## La5PSe4(1 0 0) surface [I4/mmm, no. 139], 8.5 Å film
r2SCAN meta-GGA results
surface energy per unit area: 1.03 J/m2

## pyrochlore Ca2Sb2O7, neutral Sb vacancy, 44-atom cell
r2SCAN0 results
computed widest DOS gap near the Fermi level EF: 1.061 eV
computed E_gap (HOMO-LUMO): 0.074 eV
total magnetic moment per cell: 5 Bohr magnetons
maximum local spin moment: 0.724 Bohr magnetons
measured: undoped Ca2Sb2O7 (weberite, Imma): band gap 3.9 eV

## MnPdTe2 [R3m], sheet, 2 layers
DFT-LDA results
remark: doubtful
workfunction: 5.00 eV

## VTaHfSi6 [P2, no. 3], As dopant on a Si site (next to 1 Hf, 5 Si, 1 Ta and 3 V), 1 in 24
r2SCAN meta-GGA results
substitutional energy: 0.25 eV

## BiYK2S4 [P2/m, no. 10], Pb dopant on a Bi site, 1 in 4
r2SCAN meta-GGA results
computed widest DOS gap near the Fermi level EF: 2.268 eV
computed E_gap (HOMO-LUMO): 0.000 eV

## AgPt4(1 0 1) surface [I4/m, no. 87], 9.9 Å film
DFT-LDA results
DOS within ~0.2 eV of EF: 1.505 states/eV per atom

## Al8Co4Sc [I4/mmm, no. 139], neutral Al vacancy (next to 5 Al, 4 Co and 1 Sc), 26-atom cell
DFT-LDA results
DOS within ~0.4 eV of EF: 0.738 states/eV per atom

## B20 NiSi, Hf dopant on a Ni site, 1 in 16
r2SCAN+rVV10 results
substitutional energy: 0.88 eV

## NaKPH(11-20) surface [P3m1, no. 156], 12.4 Å film
TM results
conduction band minimum below the vacuum level: 1.74 eV

## Pd14MgSb [P4/mmm, no. 123], Cd dopant on a Pd site (site 1 of 5), 1 in 28
r2SCAN+SOC results
DOS within ~0.4 eV of EF: 0.985 states/eV per atom

## Zn2Ni6Pt(1 0 0) surface [C2/m, no. 12], 15.1 Å film
HSE06 hybrid DFT results
remark: doubtful: it includes the strain energy of another functional's geometry
surface energy per unit area: 1.12 J/m2

## YMn2PN [Cmcm], (100) surface, 7.1 Å film
PET-OMat-S (machine-learned potential) results
surface energy per unit area: 1.78 J/m2